Calculated properties

With DFT-r2SCAN, we obtain for KNO2 (space group Cm, No. 8) a Fröhlich coupling constant α for electrons of 15.1, a hole Fröhlich parameter α_h of 12.7 and an average LO phonon energy of 32 meV.